According to PBEsol, substitutional Cu on the Ru site at the Σ5(310)[001] symmetric tilt grain boundary of CsCl-type RuAl (1.18 solute atoms per nm²) (remark: not checked against measurements; the solute's site lies off the boundary plane; the functionals disagree on the sign) has a segregation energy from the same sort of site in bulk RuAl (negative if bound) (most stable site) of 0.00 eV.